At the rev-vdW-DF2 level, Ga-for-S substitution in a freestanding 2H-phase MoS₂ monolayer (remark: a lower bound, as the guest's own compounds aren't counted; not checked against measurements) shows a ΔHf(q = 0), Mo-rich, Ga referenced to its elemental solid of 1.72 eV and a ΔHf(q = 0), S-rich, Ga referenced to its elemental solid of 3.06 eV. According to r²SCAN+rVV10, P on Te's site in free-standing monolayer GaTe (remark: a lower bound, as the guest's own compounds aren't counted; not checked against measurements) has a zero-charge formation energy under gallium-rich conditions, with phosphorus from black phosphorus of 0.41 eV and a zero-charge formation energy under tellurium-rich conditions, with phosphorus from black phosphorus of 1.13 eV. According to r²SCAN+rVV10, As on Sn's site in free-standing monolayer 1T-SnS2 (remark: a lower bound, as the guest's own compounds aren't counted; not checked against measurements) has a ΔHf(q = 0), Sn-rich, As referenced to its elemental solid of 2.01 eV and a ΔHf(q = 0), S-rich, As referenced to its elemental solid of 0.63 eV. According to rev-vdW-DF2, Se-for-Mo substitution in a freestanding 2H-phase MoSe₂ monolayer (remark: not checked against measurements) has a formation energy when neutral (from solid Se and bcc Mo) of 5.00 eV, a zero-charge formation energy in Mo-rich growth conditions of 5.92 eV and a zero-charge formation energy in Se-rich growth conditions of 3.15 eV. At the rev-vdW-DF2 level, Al-for-Se substitution in a freestanding 2H-phase WSe₂ monolayer (remark: not checked against measurements) shows a formation energy when neutral (from fcc Al and solid Se) of 3.61 eV. At the r²SCAN+rVV10 level, Se-for-S substitution in a freestanding 2H-phase WS₂ monolayer (remark: a lower bound, as the guest's own compounds aren't counted; not checked against measurements) shows a ΔHf(q = 0), W-rich, Se referenced to its elemental solid of -0.81 eV and a ΔHf(q = 0), S-rich, Se referenced to its elemental solid of 0.46 eV. At the rev-vdW-DF2 level, free-standing Janus WSSe ML (2H) containing C at one S site (remark: not checked against measurements) shows a formation energy when neutral (from graphite and α-S) of 3.61 eV. According to rev-vdW-DF2, S-for-Te substitution in a freestanding 2H-phase MoTe₂ monolayer (remark: a lower bound, as the guest's own compounds aren't counted; not checked against measurements) has an E^f[D^0] at the Mo-rich limit, with α-S as the S reservoir of -1.24 eV and an E^f[D^0] at the Te-rich limit, with α-S as the S reservoir of -0.98 eV. At the HSE06 level, Ti at the P site of monolayer black phosphorus (free-standing) (remark: not checked against measurements) shows a formation energy when neutral (from hcp Ti and black P) of -0.06 eV and a formation energy when neutral (with P from the monolayer itself and the rest from the elements) of -0.05 eV. According to HSE06, Mo on Zr's site in free-standing monolayer 1T-ZrSe2 (remark: a lower bound, as the guest's own compounds aren't counted; not checked against measurements) has a formation energy in charge state 0, Zr-rich conditions, with Mo in equilibrium with bcc Mo of 3.82 eV and a formation energy in charge state 0, Se-rich conditions, with Mo in equilibrium with bcc Mo of -0.89 eV. At the HSE06 level, an adatom of Bi on free-standing monolayer 1T-PtS2 (remark: depends on the cell's size; a hybrid suits the metal reservoir poorly; not checked against measurements) shows a neutral defect formation energy relative to bulk Bi of 1.80 eV. According to HSE06, (O₂)_S in free-standing monolayer GaS (remark: not checked against measurements) has a formation energy in the neutral charge state with gas-phase O₂ and α-S as references of -3.58 eV. According to r²SCAN+rVV10, a vacancy of S in free-standing monolayer MoSSe (Janus 2H) (remark: not checked against measurements) has an E_f (q = 0) vs. α-S of 3.19 eV. At the rev-vdW-DF2 level, vanadium on B's site in free-standing monolayer h-BN (remark: depends on the cell's size; not checked against measurements) shows a formation energy of the neutral defect with respect to body-centered cubic vanadium and α-boron of 4.83 eV. At the rev-vdW-DF2 level, substitutional In on the Sn site in freestanding SnO monolayer (remark: not checked against measurements) shows a ΔHf for q = 0 with solid In and α-Sn as reservoirs of 0.95 eV. According to rev-vdW-DF2, a vacancy of Zr in free-standing monolayer ZrNCl (β) (remark: not checked against measurements) has a ΔHf for q = 0 with hcp Zr as the reservoir of 10.00 eV. At the rev-vdW-DF2 level, adsorbed Bi atom (Bi_ad) on free-standing monolayer 1T-HfSe₂ (remark: not checked against measurements) shows a neutral defect formation energy relative to bulk Bi of 1.98 eV. According to HSE06, substitutional Cu on the In site in freestanding InSe monolayer (remark: not checked against measurements) has a formation energy when neutral (from fcc Cu and solid In) of 1.49 eV.